Calculated properties

Task: estimate the HSEsol result for a slab cut parallel to the (001) plane of Hf$_{2}$O (roughly 8 angstroms thick).
Answer: DOS near E$_{F}$ (about ±0.2 eV) 0.470 states/eV per atom

Task: estimate the DFT (PBEsol) result for a slab cut parallel to the (111) plane of potassium hexachlorotechnetate (ca. 11 Å thick, outermost potassium exchanged for silver).
Answer: DOS near E$_{F}$ (about ±0.2 eV) 1.180 states/eV per atom

Q: What does DFT (PBEsol) give for hexagonal La$_{3}$PdGa$_{3}$Ge$_{2}$(10-10) surface (P-62m) (thickness t = 12.5 Å)?
A: The DOS near E$_{F}$ (about ±0.2 eV) is 0.554 states/eV per atom.

Q: What does HISS give for CrWNb2C2 (#99)?
A: The DOS near E$_{F}$ (about ±0.2 eV) is 0.434 states/eV per atom.

Task: estimate the DFT (r2SCAN) result for the (001) surface of Sc3Zr2Co2 (C2/m) (7.4 Å film).
Answer: DOS near E$_{F}$ (about ±0.2 eV) 1.187 states/eV per atom

Q: What does DFT (r2SCAN) give for tetragonal Sc$_{4}$PdAg$_{3}$ (P4/mmm)?
A: The DOS near E$_{F}$ (about ±0.2 eV) is 0.724 states/eV per atom.

Task: estimate the DFT (r2SCAN) result for monoclinic In$_{6}$GaBi$_{2}$(110) surface (C2/m) (thickness t = 9.3 Å).
Answer: DOS near E$_{F}$ (about ±0.2 eV) 0.409 states/eV per atom

Task: estimate the optB88-vdW result for hexagonal CrRh$_{5}$(10-10) surface (P-62m) (thickness t = 16.0 Å).
Answer: DOS near E$_{F}$ (about ±0.2 eV) 1.410 states/eV per atom

Task: estimate the DFT (r2SCAN) result for a (001) film of AuSn4 (about 10 Å thick).
Answer: DOS near E$_{F}$ (about ±0.2 eV) 0.418 states/eV per atom

Task: estimate the DFT (r2SCAN) result for orthorhombic TaPd$_{3}$ (Pmmn).
Answer: DOS near E$_{F}$ (about ±0.2 eV) 0.483 states/eV per atom

Task: estimate the hybrid DFT (HSE06) result for tetragonal Co$_{3}$Ni(100) surface (I4/mmm) (thickness t = 3.5 Å).
Answer: DOS near E$_{F}$ (about ±0.2 eV) 0.204 states/eV per atom and maximum site-projected spin moment 2.131 μB

Task: estimate the v2-sregTM result for tetragonal Mg$_{2}$Rh(110) surface (I4/mmm) (thickness t = 11.2 Å) (remark: doubtful).
Answer: DOS near E$_{F}$ (about ±0.2 eV) 0.463 states/eV per atom

Task: estimate the mBEEF result for rhombohedral Ag$_{4}$In(0001) surface (R-3m) (thickness t = 11.7 Å) (remark: doubtful).
Answer: DOS near E$_{F}$ (about ±0.2 eV) 0.366 states/eV per atom

Q: What does DFT (PBEsol) give for tetragonal ZrFeNiSi$_{2}$(100) surface (I-4m2) (thickness t = 5.6 Å)?
A: The DOS near E$_{F}$ (about ±0.2 eV) is 0.824 states/eV per atom, the DOS spin polarization near E$_{F}$ is 8.46 % and the maximum site-projected spin moment is 1.282 μB.

Task: estimate the DFT (PBEsol) result for CaIn2Ge2 (P-3m1).
Answer: DOS near E$_{F}$ (about ±0.2 eV) 0.152 states/eV per atom, Voigt–Reuss–Hill shear modulus 27.36 GPa, isotropic Young's modulus in the Voigt–Reuss–Hill (VRH) scheme 69.38 GPa, elastic modulus C$_{11}$ 97.93 GPa, elastic modulus C$_{12}$ 39.06 GPa and elastic modulus C$_{13}$ 27.74 GPa

Q: What does BEEF-vdW give for the (100) surface of YRh2Zn4 (P42/mnm) (3.7 Å film)?
A: The DOS near E$_{F}$ (about ±0.2 eV) is 0.376 states/eV per atom.

Task: estimate the rev-vdW-DF2 result for orthorhombic TaNbGe(001) surface (Pnma) (thickness t = 16.9 Å).
Answer: DOS near E$_{F}$ (about ±0.2 eV) 0.515 states/eV per atom

Q: What does r2SCAN+rVV10 give for a 2D sheet of rhombohedral lithium hexachloroiridate(IV) (R-3) (number of layers: 1)?
A: The DOS near E$_{F}$ (about ±0.2 eV) is 0.426 states/eV per atom, the DOS spin polarization near E$_{F}$ is -90.80 % and the maximum site-projected spin moment is 0.598 μB.

Q: What does hybrid DFT (HSE06) give for the (100) surface of Nb2Fe (I4/mcm) (6.0 Å film)?
A: The DOS near E$_{F}$ (about ±0.2 eV) is 0.449 states/eV per atom, the DOS spin polarization near E$_{F}$ is -12.69 % and the maximum site-projected spin moment is 3.065 μB.

Q: What does optPBE-vdW give for rhombohedral Hf$_{3}$NbN$_{4}$ (R-3m)?
A: The DOS near E$_{F}$ (about ±0.2 eV) is 0.339 states/eV per atom.

Q: What does r2SCAN-L give for YIrZn (Cmcm)?
A: The DOS near E$_{F}$ (about ±0.2 eV) is 0.475 states/eV per atom.

Q: What does DFT (PBEsol) give for orthorhombic MoNi$_{2}$(001) surface (Cmcm) (thickness t = 4.2 Å)?
A: The DOS near E$_{F}$ (about ±0.2 eV) is 1.008 states/eV per atom.

Task: estimate the HSE12s result for orthorhombic Pd$_{6}$CuAl$_{2}$(100) surface (Fmmm) (thickness t = 6.0 Å) (remark: doubtful).
Answer: DOS near E$_{F}$ (about ±0.2 eV) 0.266 states/eV per atom

Q: What does DFT (r2SCAN) give for cubic MnNi$_{2}$Zn(110) surface (Fm-3m) (thickness t = 8.0 Å)?
A: The DOS near E$_{F}$ (about ±0.2 eV) is 0.561 states/eV per atom and the maximum site-projected spin moment is 4.038 μB.

Q: What does r2SCAN+D3(BJ)-ATM+SOC give for tetragonal Zr$_{2}$Rh$_{2}$In(100) surface (P4/mbm) (thickness t = 11.2 Å)?
A: The DOS near E$_{F}$ (about ±0.2 eV) is 0.517 states/eV per atom.

Q: What does v2-sregTM give for the (101) surface of CaPt2GaSn (P4/nmm) (7.9 Å film)?
A: The DOS near E$_{F}$ (about ±0.2 eV) is 0.505 states/eV per atom.

Task: estimate the r2SCAN+SOC result for hexagonal TaRh$_{3}$(0001) surface (P6$_{3}$/mmc) (thickness t = 11.0 Å).
Answer: DOS near E$_{F}$ (about ±0.2 eV) 1.128 states/eV per atom

Task: estimate the HLE17 result for tetragonal TiNi$_{4}$Al$_{5}$ (P4/mmm).
Answer: DOS near E$_{F}$ (about ±0.2 eV) 0.463 states/eV per atom

Task: estimate the DFT (r2SCAN) result for monoclinic Sc$_{3}$PTe (P2$_{1}$/m).
Answer: DOS near E$_{F}$ (about ±0.2 eV) 0.782 states/eV per atom

Task: estimate the hybrid DFT (HSE06) result for the (110) surface of Ta4Nb4Mo (I4/mmm) (13.8 Å film).
Answer: DOS near E$_{F}$ (about ±0.2 eV) 1.018 states/eV per atom

Q: What does r2SCAN+rVV10 give for a sheet of NbMoSe2Te2 (Cm) (1 layer)?
A: The DOS near E$_{F}$ (about ±0.2 eV) is 0.643 states/eV per atom.

Q: What does DFT (PBEsol) give for the (010) surface of InGa3AsSb3 (Cm) (8.3 Å film) (remark: doubtful)?
A: The DOS near E$_{F}$ (about ±0.2 eV) is 0.319 states/eV per atom.